hydroxylated α-cristobalite SiO₂(101) (single silanols, 4.9 OH/nm²), band of the Hf-O stretch of OH bonded to Hf (mixed with the motion of the slab's own bonds; the highest in wavenumber of 3 such; one mode per cell) at the reacting site before the step Hf-O-H* + ZnEt2 → Hf-O-ZnEt* + C2H6 (earlier: HfCl4 binds at O-H and loses Cl as HCl, then H2O replaces the grafted group's Cl with OH, releasing HCl (three times)), computational cell 1.6 nm² in area by rev-vdW-DF2 (remark: such values missed their lab check in r2SCAN+rVV10; less sure, as it couples to atoms that were held) => harm. freq. 685 cm⁻¹
Rh(acac)(CO)2 adsorbed on Rh(211) precovered with 1.7 acac per nm², 1.78 nm² cell, acac: acetylacetonate by rev-vdW-DF2 => minimum Rh-Rh bond length between adsorbate and surface 2.65 Å, minimum bond length from adsorbed-species carbon to surface rhodium 1.92 Å, maximum C–C bond distance in the adsorbate 1.51 Å, length of the longest Rh-O bond within the adsorbed species 2.06 Å, length of the longest C-O bond within the adsorbed species 1.29 Å, d_Rh–C of the adsorbed species 2.05 Å